First-principles data

Pb4SnSe2Te3 [Fmm2], Sb substituting for Pb (site 3 of 4), 1 in 12 by LDA (remark: doubtful) -> ΔE_sub 1.28 eV